First-principles data

According to r2SCAN, LaTeO (Cmce) (+1% biaxial strain in the (001) plane) has a volume of 24.0 Å³ per atom.